- Au₅Pd₄Ti (P1̄, #2): r2SCAN calculated fundamental gap including spin–orbit effects 0.00 eV